{"formula": "KRbBrI", "sg": "P4/mmm", "case": "Te dopant on an I site (Te_I), 1-in-8 replacement", "xc": "DFT (LDA)", "calculated width of the largest electronic gap close to EF [eV]": 2.947, "calculated energy gap between occupied and unoccupied states [eV]": 0.000}
{"formula": "Ba2OHI (100) surface", "sg": "C2/m", "case": "film 12.2 angstroms in thickness", "xc": "DFT (LDA)", "calculated bandgap energy [eV]": 3.05}
{"formula": "MAX-phase GaTi2C (11-20) surface", "case": "film 7.6 angstroms in thickness", "xc": "hybrid DFT (HSE06)", "calculated bandgap energy [eV]": 0.00}
{"formula": "Cd2ZnS3", "sg": "Cc", "xc": "PET-OMat-S (machine-learned potential)", "E_f [eV atom⁻¹]": -0.70}
{"formula": "B2 AlRu", "sg": "Pm-3m", "case": "W dopant on an Al site (W_Al), 1-in-16 replacement", "xc": "AM05", "DOS within ~0.4 eV of EF [states/eV per atom]": 0.706}
{"formula": "ZnMgSi2As4", "sg": "Ama2", "xc": "DFT (PBEsol)", "volume per atom [Å^3/atom]": 22.7}
{"formula": "RuB2", "sg": "Pmmn", "case": "Sb substituting for Ru, 25% Sb", "xc": "mTASK", "DOS within ~0.4 eV of EF [states/eV per atom]": 0.276}
{"formula": "Pd4InSb3 (010) surface", "sg": "Imm2", "case": "film 11.2 angstroms in thickness", "xc": "hybrid DFT (HSE06)", "calculated bandgap energy [eV]": 0.00}
{"formula": "CdBeSe2", "sg": "I-42d", "xc": "HSEsol", "calculated direct band gap [eV]": 2.679}
{"formula": "AtBr2Cl", "sg": "Cmc21", "xc": "optB88-vdW", "remark": "doubtful", "conduction-band effective mass [m_0]": 0.61}
{"formula": "InTi3S6", "sg": "P-3m1", "xc": "r²SCAN+rVV10", "unit-cell parameter a [Å]": 3.405, "c [Å]": 19.62}
{"formula": "PdAu2Sn4", "sg": "C2/m", "case": "(010) surface, 6.3 Å film", "xc": "HSE12s", "calculated bandgap energy [eV]": 0.00}